DFT results

BaPd4Ge4 (I4/m) | r²SCAN | single-crystal elastic constant C11 125 GPa | single-crystal elastic constant C12 86.7 GPa | single-crystal elastic constant C13 53.8 GPa | single-crystal elastic constant C33 191 GPa | single-crystal elastic constant C44 16.7 GPa | single-crystal elastic constant C66 47.1 GPa